First-principles data

rhombohedral H₂HfSe [R-3m] ((0001)-plane biaxial strain: -1%) was studied in r2SCAN+D3(BJ) (remark: without LO-TO splitting), where its highest zone-center phonon equals 1405 cm-1.

Within PET-OMAD-S (machine-learned potential), monoclinic ordered Cd₀.₂₅Zn₀.₂₅Hg₀.₅Se₀.₂₅Te₀.₇₅ [Cm] is found to have a formation energy of -0.28 eV/atom.